Simulation summary

Q: What does DFT-HSE06 give for fluorine substituting for oxygen in amorphous indium gallium oxide with In:Ga = 1:1 (remark: a learned potential made the glass; not checked against measurements; the sites that gave a value needn't be typical)?
A: The standard deviation over sites of the reaction energy for filling the O vacancy from ½F<sub>2</sub> (charge 0 when empty, +1 when filled, Fermi level at the CBM) is 0.46 eV and the standard deviation over sites of the reaction energy for filling the O vacancy from ½F<sub>2</sub> (charge +2 when empty, +1 when filled, Fermi level at the CBM) is 0.61 eV.

Task: estimate the DFT-r2SCAN result for an O atom (bonded to 2 Ga and 1 Zn; 3.44 Å from the defect) at an O vacancy holding two H (charge +2; as one H on metal and a hydroxyl; the missing O was bonded to 2 Ga and 1 Zn; nearest metals Ga at 1.4 Å, Zn at 1.9 Å, Ga at 2.3 Å, Zn at 3.6 Å and Zn at 3.6 Å) in a-GaZnO (Ga:Zn = 1:5) (remark: such values missed their lab check; a learned potential made the glass; includes a lasting rearrangement of the glass).
Answer: nuclear quadrupole coupling constant C_Q of ¹⁷O 5.84 MHz and EFG asymmetry parameter η 0.48

Q: What does DFT-r2SCAN give for the Lomer edge dislocation in ZnSe (space group F-43m) (Burgers vector 1/2⟨110⟩, line along ⟨110⟩, glide plane (001), lowest core structure found, dipole array with cores 19 Å apart) (remark: the same calculation in HSE06 missed its lab check; the crystal between the cell's cores is strongly sheared)?
A: The highest occupied level relative to the bulk VBM, over both cores (bulk band gap 1.88 eV) is 0.99 eV and the lowest unoccupied level relative to the bulk VBM (over both cores, bulk band gap 1.88 eV) is 1.38 eV.

Task: estimate the r2SCAN on r2SCAN+rVV10 geometries result for a Cl atom (bonded to Al; accepting an H bond from N; one of 2 alike) of intact adsorbed AlMeCl2 on (0001)-oriented β-Si<sub>3</sub>N<sub>4</sub> with surface concentrations of 6.0 × 10¹⁴ NH<sub>2</sub>/cm² and 6.0 × 10¹⁴ NH/cm² (adsorbate coverage of 0.67 per nm²).
Answer: Bader charge on Cl in the ground state -0.83 e, final-state partial charge on Cl from Bader analysis, including the charge of the core hole 0.00 e, Bader electrons gained by the adsorbate upon core-hole creation (overestimates the charge transfer) 0.09 and range (max − min) of Cl 2p3/2 shifts over like atoms in the initial-state approximation 0.06 eV

Q: What does ωB97M-V//ωB97X-D3(BJ) give for the gas-phase dissociation TeO2F⁻ → TeOF⁻ + O (remark: not checked against measurements)?
A: The dissociation energy D_0 is 4.80 eV.

Q: What does ωB97M-V//PBE0-D3(BJ) give for the gas-phase reaction HfF4(NH2Me) → HfF4 + MeNH2 (remark: not checked against measurements)?
A: The bond dissociation enthalpy at 298 K is 111.1 kJ/mol, the ΔG (298 K, 1 bar) is 68 kJ/mol, the ΔG (500 K, 1 bar) is 38 kJ/mol and the ΔG (700 K, 1 bar) is 8 kJ/mol.

Task: estimate the CCSD(T)//PBE0-D3(BJ) result for the gas-phase reaction CH3C(CH2)OH → CH2CCH2 + H2O (remark: not checked against measurements).
Answer: ΔH<sub>r</sub>(T = 298 K) 116.0 kJ/mol

Q: What does RPBE on rescaled PBEsol geometries give for the step along [011] on the Al-ended (100) surface of NiAl (space group Pm-3m) (unreconstructed, one layer high) (remark: not checked against measurements; fitted to a few narrow terraces)?
A: The inverse-square step repulsion constant A (A/w² contribution to the step energy per length at separation w) is 658 meV Å.

Task: estimate the DFT-r2SCAN result for Al-terminated L10 TiAl(001) with a flat, clean surface (primitive surface cell).
Answer: top interlayer relaxation Δd<sub>12</sub> (negative = contraction) -7.4 %

Task: estimate the r2SCAN+rVV10 result for the short-circuited MoN(0001)/Pca2_1-Hf<sub>0.5</sub>Zr<sub>0.5</sub>O<sub>2</sub>(111)/MoN(0001) heterostructure with each electrode terminated by its N plane (6 cation planes thick, ordered alloy, NiAs-type MoN strained to fit the film, abrupt single-domain model, polarization counted from cubic fluorite, at the interface that the polarization points toward) (remark: not checked against measurements; the electrode is strained by up to 5.4%; an electrode reconstructed).
Answer: film–electrode spacing, measured from the outermost cations to the first electrode plane 2.17 Å, vertical buckling in the electrode's terminating layer at the interface 0.18 Å, Bader charge per unit area of the electrode half nearer the interface -3.40 e/nm², average atoms-in-molecules (AIM) charge q(O) of the film's outermost oxygen -1.07 e and maximum protrusion of film oxygen beyond the film's outermost cations 0.92 Å

Task: estimate the RPBE at r2SCAN's lattice result for interstitial H in C (space group Fd-3m) (charge 0, D3d symmetry).
Answer: mean H–C distance (defect H to 2 C neighbours) 1.133 Å

Task: estimate the dielectric-dependent range-separated hybrid r2SCAN result for an adatom of Mo on free-standing monolayer h-BN (remark: the conduction band edge is a weakly bound state; such values missed their lab check).
Answer: E<sub>CBM</sub> - E(+/0) 5.03 eV